Simulation summary

r2SCAN gives cubic InV4Cu3O12 (Im-3) a bulk modulus of 239 GPa. r2SCAN-L gives tetragonal Pd5Ag2As (I4/mmm) (-2.25% biaxial strain in the (110) plane, other dimensions held) a density of states within about 0.2 eV of the Fermi level of 0.460 states/eV per atom.